Relaxed structures from a DFT study of Mg on Hf's site next to interstitial Li in HfO2 (P21/c)

They can include metastable forms, forms that only their symmetry keeps from distorting, and reference structures, such as a clean host or a free molecule. Many lattices were held, and may come from another functional. Learned potentials proposed many of the starting structures, and made any amorphous part.

A supercell with the defect (47 Hf, 1 Li, 1 Mg and 96 O atoms, net moment 1 μB), relaxed in HSE06:
145
Lattice="-4.2489 10.3633 -5.2169 4.2489 10.3633 5.2169 11.0918 -5.1816 -5.2374" pbc="T T T"
Hf 7.706 5.443 -8.932
O 6.141 6.552 -7.934
O 6.657 3.843 -7.722
Li 4.42 7.437 -7.734
O 6.704 9.14 -7.625
O 8.493 0.891 -7.064
O 8.477 6.08 -7.053
O 8.498 11.263 -7.055
O 3.381 6.075 -7.031
Hf 5.119 4.933 -6.747
Hf 5.148 10.192 -6.712
Hf 7.318 2.359 -6.323
Hf 2.103 7.555 -6.279
Hf 7.298 7.585 -6.34
O 3.948 8.57 -6.193
O 9 -1.679 -6.114
O 3.905 3.466 -6.027
O 9.008 3.473 -6.02
O -1.199 8.638 -6.023
O 9.026 8.654 -6.025
O 10.916 -3.974 -5.398
O 5.733 1.27 -5.334
O 10.837 1.262 -5.344
O 0.597 6.424 -5.319
O 5.731 6.437 -5.342
O 10.847 6.438 -5.348
O 0.64 11.61 -5.337
O 5.757 11.635 -5.331
O 10.852 11.613 -5.346
O 6.224 3.919 -5.113
O 1.102 9.096 -5.108
O 6.174 9.117 -5.084
Mg 9.872 -2.489 -4.493
O 8.08 1.642 -4.441
O 2.918 6.923 -4.439
O 8.041 6.907 -4.434
O -2.161 12.086 -4.423
O 2.945 12.084 -4.426
O 8.055 12.081 -4.428
Hf 9.779 2.806 -4.151
Hf 4.633 2.827 -4.144
Hf -0.492 8.001 -4.115
Hf 4.655 7.963 -4.144
Hf 9.766 7.984 -4.146
Hf -0.458 13.173 -4.139
Hf 4.658 13.185 -4.141
Hf 9.774 13.17 -4.147
Hf 11.959 0.163 -3.72
Hf 6.797 0.255 -3.711
Hf 1.745 5.399 -3.691
Hf 6.884 5.401 -3.704
Hf 11.987 5.403 -3.701
Hf 1.759 10.582 -3.696
Hf 6.878 10.585 -3.687
Hf 11.992 10.571 -3.711
Hf 6.882 15.773 -3.716
O 3.487 9.495 -3.465
O 8.593 -0.952 -3.44
O 3.479 4.334 -3.428
O 8.584 4.293 -3.418
O -1.659 9.505 -3.405
O 8.582 9.486 -3.415
O 3.478 14.681 -3.422
O 8.596 14.674 -3.417
O 5.297 1.344 -2.734
O 10.391 1.329 -2.737
O 0.198 6.532 -2.719
O 5.306 6.524 -2.738
O 10.421 6.51 -2.732
O 0.195 11.704 -2.723
O 5.308 11.702 -2.731
O 10.418 11.696 -2.729
O 5.303 16.885 -2.704
O 5.797 -1.329 -2.507
O 5.783 3.847 -2.505
O 10.903 3.841 -2.515
O 0.683 3.851 -2.527
O 0.659 9.041 -2.496
O 5.777 9.025 -2.497
O 10.891 9.028 -2.508
O 0.675 14.214 -2.496
O 5.785 14.215 -2.507
O 2.506 0.869 -1.821
O 7.621 0.859 -1.84
O 7.613 6.05 -1.817
O 12.728 6.047 -1.8
O 2.503 6.054 -1.818
O 2.5 11.225 -1.819
O 7.615 11.236 -1.812
O 2.495 16.41 -1.806
Hf 4.198 -0.21 -1.531
Hf -0.882 4.956 -1.522
Hf 4.221 4.966 -1.531
Hf 9.343 4.973 -1.538
Hf 4.218 10.143 -1.538
Hf 9.333 10.142 -1.542
Hf -0.911 10.156 -1.528
Hf -0.902 15.333 -1.528
Hf 4.206 15.317 -1.533
Hf 1.33 2.391 -1.088
Hf 6.455 2.376 -1.087
Hf 11.581 2.383 -1.102
Hf 1.321 7.552 -1.078
Hf 6.438 7.558 -1.087
Hf 11.587 7.576 -1.061
Hf 1.319 12.736 -1.085
Hf 6.432 12.742 -1.093
Hf 1.32 17.92 -1.082
O 3.074 3.451 -0.821
O 8.168 3.46 -0.812
O 13.279 3.469 -0.81
O 3.043 8.639 -0.819
O 8.154 8.641 -0.81
O 3.049 13.804 -0.822
O 4.874 6.434 -0.121
O 9.977 6.44 -0.113
O 4.876 11.612 -0.131
O 0.296 3.938 0.061
O 5.367 3.924 0.109
O 10.474 3.936 0.097
O 0.235 9.111 0.118
O 5.346 9.103 0.107
O 10.45 9.13 0.106
O 0.244 14.281 0.116
O 5.355 14.288 0.095
O 0.242 19.456 0.125
O 2.06 6.893 0.794
O 7.179 6.905 0.799
O 2.065 12.085 0.802
O 7.177 12.092 0.794
O 2.059 17.274 0.802
O 12.269 6.959 0.862
Hf 3.768 7.981 1.076
Hf 8.896 7.982 1.069
Hf 3.787 13.171 1.074
Hf 6.002 5.398 1.523
Hf 6.003 10.578 1.514
O 2.62 4.31 1.803
O 2.611 9.493 1.802
O 7.735 9.499 1.795
O 2.633 14.697 1.771
O 4.443 6.521 2.492
O 4.447 11.702 2.473
O 4.925 9.029 2.718
Hf 3.371 10.146 3.691
